{"formula": "SiO2(101) (α-cristobalite, single SiOH: 4.9 nm⁻²)", "case": "C atom (bonded to H, O and 2 C) of intact adsorbed GaMe2(OiPr), coverage 0.61 per nm²", "xc": "r2SCAN on r2SCAN+rVV10 geometries", "Bader effective charge of carbon in the ground state [e]": 0.52, "q_Bader(C) with the core hole (hole charge included) [e]": -0.58, "Bader electrons gained by the adsorbate upon core-hole creation (overestimates the charge transfer)": 0.09}
{"formula": "HfSiO4", "sg": "I41/amd, No. 141", "case": "boron–fluorine defect pair (B(Si)–F(O)), charge +1, spin 1/2, about Cs symmetry, nucleus: Hf with 8 O at 2.10 to 2.31 Å, 4.01 Å from the atom with the most spin", "xc": "PBEsol on HSE06 geometries", "remark": "the isotropic part lacks core polarization", "isotropic hyperfine coupling constant of ¹⁷⁷Hf [MHz]": -6.29, "¹⁷⁷Hf anisotropic hyperfine parameter b (A∥ = a + 2b) [MHz]": 1.06}
{"formula": "Co(0001) with no preadsorbed species", "case": "band of the bend of CH bonded to two C and Co (mixed with the bend of CH bonded to two C; the highest in wavenumber of 3 such; 2 modes per cell) at the reacting site after the step aniline → NHPh* + H* (aniline dissociates at a bond to H), 0.8 nm² cell", "xc": "r2SCAN+rVV10", "remark": "such values missed their lab check in r2SCAN+rVV10; the product may have lower forms", "harmonic wave number of the lowest-energy mode in the band [cm⁻¹]": 1380, "highest harmonic normal-mode frequency within the band [cm⁻¹]": 1408}
{"formula": "(CH3)3CNH2* dissociation to CH3C(CH2)(CH3)NH2* and H* on Rh(111) with 1.9 preadsorbed methylcyclopentadienyl groups per nm²", "case": "1.57 nm² cell", "xc": "rev-vdW-DF2", "remark": "this method missed its lab check on clean surfaces' barriers; any barrier to entering the layer is left out", "transition-state energy referenced to the vapor-phase reactant [eV]": -0.41}
{"formula": "the gas-phase dissociation WF5(NiPr2)⁺ → WF5 + NiPr2⁺ (rearranged)", "xc": "ωB97M-V//ωB97X-D3(BJ)", "remark": "not checked against measurements; the ion is at best metastable", "energy of dissociation at 0 K [eV]": -1.38}
{"formula": "O at an interstitial site in low-density amorphous InGaZnO4, ρ = 5.53 g cm⁻³", "case": "at a site where it rests at charge 0 as a peroxide ion, with O bonded to Ga at 1.86 Å, and O bonded to Zn at 2.12 Å, Zn at 2.14 Å, In at 2.22 Å, Fermi level at the conduction band minimum, against ½O2", "xc": "HISS", "remark": "a learned potential made the glass; not checked against measurements, and a related check on crystals missed; a single hole may be bound too weakly; one site in one model", "energy of formation for charge state -1 [eV]": -0.54}
{"formula": "a-InGaO (In:Ga = 3:1)", "case": "O atom (bonded to 4 In at 2.09 to 2.26 Å), defect-free, quenched sample 8", "xc": "r2SCAN with semicore states", "remark": "such values missed their lab check; a learned potential made the glass", "C_Q(¹⁷O) [MHz]": 2.74}
{"formula": "model 3 of SiO2 on polar 4H-SiC surfaces", "case": "C atom (bonded to 1 P at 1.92 Å and 3 Si at 1.92 to 1.95 Å; bonded to the added P; 1.2 Å into the 4H-SiC from the interface at the Si face (0001) of 4H-SiC) at a Si dangling bond (backed by three C) with P in place of the Si (charge 0; 0.5 Å into the 4H-SiC from the interface at the Si face (0001) of 4H-SiC) in a stack", "xc": "r2SCAN ΔSCF on HSE06 geometries", "remark": "atoms' shifts narrowly missed their lab check; one small model of the interface", "shift in the carbon 1s core-electron binding energy from its mean inside the pristine 4H-SiC [eV]": 0.72}
{"formula": "Li+P co-substituted rocksalt AlN (cation-site fractions: 8.33% Li, 8.33% P)", "case": "stress-free, one quasi-random Al40Li4P4N48 cell", "xc": "r2SCAN+rVV10", "effective number of nearest neighbors of Al": 5.8, "average bond length of Al [Å]": 2.008, "effective number of nearest neighbors of P": 5.6, "average bond length of P [Å]": 1.847, "effective number of nearest neighbors of Li": 5.9, "average bond length of Li [Å]": 2.102}
{"formula": "diamond-cubic Ge", "sg": "Fd-3m, No. 227", "case": "vacancy–hydrogen defect pair (V(Ge)–H(i)), in its lowest form at each charge", "xc": "HSE06", "remark": "the spin is unsure", "(2-/1-) double acceptor level above the valence band [eV]": 0.45, "pressure dependence of the (-1/-2) level above E_V, d(E_T − E_V)/dP [meV/GPa]": -2, "pressure coefficient of E_C − ε(-1/-2) [meV/GPa]": 54}
{"formula": "fourth intermediate in the aqueous cleavage of the Si-N bond of Si(OSiH3)(NH2)2-NHSiH3 (a cluster model of silicon oxynitride) by water (helped by NH3)", "case": "3 further explicit waters, etchant at 1 mol/L, associative path; at this point: adduct", "xc": "B3LYP-D4/C-PCM", "Si–N(leaving group) distance [Å]": 1.977}
{"formula": "otherwise unpassivated InAs(110) surface", "case": "reaction CH3* + H* → CH4(g) (recombinative desorption) at two bonded surface atoms (In-CH3 and As-H), 1.57 nm² cell", "xc": "r2SCAN+rVV10", "remark": "this method missed its lab check on barriers", "reaction barrier [eV]": 1.50, "reverse reaction barrier relative to the adsorbed product state [eV]": 2.15}
{"formula": "gaseous Ni(tmeda)(OOH)Cl", "case": "tmeda: tetramethylethylenediamine", "xc": "ωB97M-V//ωB97X-D3(BJ)", "energy of the singlet state with respect to the triplet state [kJ/mol]": 41.6}
{"formula": "single CuInP2S6-type layer of CuInP2Se6", "case": "at +2% biaxial strain, relaxed from a polar start, dipole pointing up", "xc": "r2SCAN+rVV10", "remark": "not checked against measurements", "shortest In–Se bond length for 6-coordinate In [Å]": 2.73, "max d(In-Se) for CN(In) = 6 [Å]": 2.89, "r(Cu–Se) at the 3-coordinate Cu site [Å]": 2.36}
{"formula": "reconstructed amorphous Al2O3 with OH, plus 5.4 HCl per nm²", "case": "recoil ejection of AlCl3 from the surface, kick along the outward normal to the group AlCl3 as a whole, which has 1 Al-O bond to the surface and whose Al lies 1.57 Å below the highest atom, 1.11 nm² cell at 0 K", "xc": "r2SCAN molecular dynamics", "remark": "not checked against measurements; a learned potential made the glass", "estimated residual outward kinetic energy of AlCl3 after escape, for a recoil energy of 5.869 eV [eV]": 0.06, "estimated residual outward kinetic energy of AlCl3 after escape, for a recoil energy of 6.192 eV [eV]": 0.34, "estimated residual outward kinetic energy of AlCl3 after escape, for a recoil energy of 6.533 eV [eV]": 0.71}
{"formula": "interstitial O near the interface of Hf0.5Zr0.5O2/SiO2 on Si(001)", "case": "0.3 Å into the amorphous Hf0.5Zr0.5O2 from interface 2, the first interface of SiO2 with Hf0.5Zr0.5O2, bonded to 1 Hf + 1 O + 1 Zr at charge 0, bonded to 1 Si + 1 Zr at charge -2, Fermi level at the VBM of Si, against O2 molecules", "xc": "r2SCAN", "remark": "one site in one model; the defect moves or rebonds away from this site; not checked against measurements", "formation energy for a defect charge of -2 [eV]": -1.44}